Computed values

We ran DFT (r2SCAN) on tetragonal RuCoTaSc (space group P4mm, #99) and found that its ε1 at 633 nm is 12 and its Im(ε) at 633 nm is 20.
We ran DFT (r2SCAN) on monoclinic Sn4Pt2Ba3 (space group C2/m, #12) and found that its ε1 at 633 nm is 1.9 and its Im(ε) at 633 nm is 13.
When tetragonal Au2PtMn (space group P4/mmm, #123) is calculated with DFT (r2SCAN), the ε1 at 633 nm is -11 and the Im(ε) at 633 nm is 28.
We ran DFT (r2SCAN) on Sc2Cu (space group Cmcm) and found that its ε1 at 633 nm is -2.0 and its Im(ε) at 633 nm is 13.
We ran DFT (r2SCAN) on tetragonal RuNiTi2 (space group P4/mmm, #123) and found that its ε1 at 633 nm is 9.0 and its Im(ε) at 633 nm is 24.
When monoclinic Au2Cu4Sr3 (space group C2/m, #12) is calculated with DFT (r2SCAN), the ε1 at 633 nm is -4.3 and the Im(ε) at 633 nm is 11.
We ran DFT (r2SCAN) on Nb3Mo2Rh (space group P4/mmm) and found that its ε1 at 633 nm is -14 and its Im(ε) at 633 nm is 44.
When orthorhombic IrRh5Mo2 (space group Amm2, #38) is calculated with DFT (r2SCAN), the ε1 at 633 nm is 8.0 and the Im(ε) at 633 nm is 56.
When monoclinic Mo4V (space group C2/m, #12) is calculated with DFT (r2SCAN), the ε1 at 633 nm is -0.42 and the Im(ε) at 633 nm is 28.
When Sc5Ti3N8 (space group R-3m) is calculated with DFT (r2SCAN), the ε1 at 633 nm is 2.0 and the Im(ε) at 633 nm is 1.5.
We ran DFT (r2SCAN) on tetragonal CoMnSi2 (space group P4/mmm, #123) and found that its ε1 at 633 nm is 4.3 and its Im(ε) at 633 nm is 20.
When rhombohedral Au4Mg2YLa (space group R-3m, #166) is calculated with DFT (r2SCAN), the ε1 at 633 nm is -8.5 and the Im(ε) at 633 nm is 11.
When SnAs3 (space group Pmm2) is calculated with DFT (r2SCAN), the ε1 at 633 nm is -5.1 and the Im(ε) at 633 nm is 31.
When orthorhombic Mn5Sc2B4 (space group Fmmm, #69) is calculated with DFT (r2SCAN), the ε1 at 633 nm is 1.7 and the Im(ε) at 633 nm is 21.
When tetragonal IrVTi2 (space group P4_2/mmc, #131) is calculated with DFT (r2SCAN), the ε1 at 633 nm is -7.3 and the Im(ε) at 633 nm is 33.
We ran DFT (r2SCAN) on monoclinic IrMg4Ge (space group C2/c, #15) and found that its ε1 at 633 nm is -0.58 and its Im(ε) at 633 nm is 21.